Calculations on ScCdNi$_{4}$ in F$\bar{4}$3m, #216 with DFT (r2SCAN) yield a formation energy per atom of -0.35 eV/atom. Calculations on ordered In$_{0.8}$Ga$_{0.2}$N in I$\bar{4}$, #82 with r2SCAN+SOC yield a formation energy per atom of -0.18 eV/atom.